Formula	Symmetry	Method	Remark	Alloy formation enthalpy from the P4/nbm parent compounds BaCaTe4 and SrCaTe4 [meV atom⁻¹]
BaSrCa2Te8	P422, tetragonal	DFT-LDA	doubtful: it includes the strain energy of another functional's geometry	2.257